{"formula": "MgZnSe2", "sg": "P-4m2", "case": "substitutional gold impurity at the zinc site, an ordered alloy", "xc": "r²SCAN+rVV10", "Bader charge of the Au atom in charge state +1 [e]": 0.17, "Bader charge of the Au atom in charge state 0 [e]": 0.11, "Bader charge of the Au atom in charge state -1 [e]": -0.02}